{"formula": "Al2GaBNP3", "sg": "Amm2", "case": "O substituting for N, 1 in 4", "xc": "DFT (PBEsol)", "remark": "doubtful", "total magnetization of the cell [μB]": 0.103, "largest local magnetic moment (spin contribution) [μB]": 0.016}
{"formula": "3C-GaP", "case": "neutral phosphorus vacancy (V_P), periodic cell with 32 atoms", "xc": "DFT (PBEsol)", "remark": "doubtful", "total magnetization of the cell [μB]": 0.330, "largest local magnetic moment (spin contribution) [μB]": 0.025}
{"formula": "GeSi3", "sg": "P-4m2", "case": "Co substituting for Si (next to 4 Si), 1 in 24", "xc": "DFT-LDA", "remark": "doubtful", "total magnetization of the cell [μB]": 0.340, "largest local magnetic moment (spin contribution) [μB]": 0.136}
{"formula": "H6MgSr2", "sg": "P-3m1", "case": "neutral hydrogen vacancy (V_H), periodic cell with 27 atoms", "xc": "PBE0@PBE", "remark": "doubtful", "total magnetization of the cell [μB]": 1}
{"formula": "Ni3O6Te", "sg": "R3", "case": "substitutional chlorine on the oxygen site (Cl_O) (site 2 of 2), 1 in every 24 substituted", "xc": "DFT (PBEsol)", "remark": "not the ground state", "total magnetization of the cell [μB]": 23.07, "largest local magnetic moment (spin contribution) [μB]": 1.552}
{"formula": "ordered Ga0.125Al0.875N", "sg": "Cm", "case": "neutral nitrogen vacancy (V_N) (site 8 of 8), periodic cell with 32 atoms", "xc": "DFT-LDA", "remark": "doubtful", "total magnetization of the cell [μB]": 0.179, "largest local magnetic moment (spin contribution) [μB]": 0.011}
{"formula": "ordered GeS0.5Se0.5", "case": "substitutional aluminum on the germanium site (Al_Ge) (next to 2 S and 1 Se) in a sheet, dopant: Al, 12.5%", "xc": "HSE03", "remark": "doubtful", "total magnetization of the cell [μB]": 0.500, "largest local magnetic moment (spin contribution) [μB]": 0.062}
{"formula": "ordered In0.5Ga0.5P0.5As0.5", "sg": "P3m1", "case": "substitutional lead on the indium site (Pb_In), 1 in every 9 substituted", "xc": "HSE03", "remark": "doubtful", "total magnetization of the cell [μB]": 1}
{"formula": "ordered Bi2Se1.5Te1.5", "sg": "Cm", "case": "substitutional germanium on the bismuth site (Ge_Bi) (site 3 of 4), 1 in every 12 substituted", "xc": "DFT-LDA", "remark": "doubtful: the moment doesn't fit the electron count, so bands are partly filled on this k-mesh", "total magnetization of the cell [μB]": 0.526, "largest local magnetic moment (spin contribution) [μB]": 0.079}
{"formula": "W2S3Se", "sg": "P3m1", "case": "neutral W-on-S antisite (site 1 of 3), 24-atom cell", "xc": "HSE06 hybrid DFT", "total magnetization of the cell [μB]": 2, "largest local magnetic moment (spin contribution) [μB]": 1.817}
{"formula": "ordered PbZr0.6Ti0.4O3", "sg": "Cm", "case": "substitutional aluminum on the lead site (Al_Pb) (site 3 of 5), 1 in every 5 substituted", "xc": "r2SCAN meta-GGA", "total magnetization of the cell [μB]": 1, "largest local magnetic moment (spin contribution) [μB]": 0.098}
{"formula": "ordered Sn0.5Ge0.5Se2", "sg": "I-4", "case": "substitutional indium on the tin site (In_Sn), +1.5% (001) epitaxial strain, dopant fraction 1/5", "xc": "DFT (PBEsol)", "remark": "doubtful: the moment doesn't fit the electron count, so bands are partly filled on this k-mesh", "total magnetization of the cell [μB]": 0.858, "largest local magnetic moment (spin contribution) [μB]": 0.069}